First-principles data

a-Si3N4 with 4.3 NH2/nm² and 4.3 NH/nm², reaction N-H* + HfCl4 → N-HfCl3* + HCl at a full inhibitor layer of hexafluoroacetylacetone (enol) (bound by Hhfac + NH2* → C5HO2F6* + NH3; 1.7 per nm²), less one molecule per cell,, 1.16 nm² supercell, gas pressure 10 Pa; transition-state theory on r²SCAN+rVV10 (remark: not checked against measurements; an unconfirmed saddle; its edge-sharing tetrahedra may be unusually reactive; one patch of a glass that a learned potential made; the slab has a lower form; with estimated vibrations); log10 of the net rate per site in s⁻¹, ignoring competing reactions (150 °C) -3.7; log10 of the net rate per site in s⁻¹, ignoring competing reactions (250 °C) -0.3; log10 of the net rate per site in s⁻¹, ignoring competing reactions (350 °C) 1.9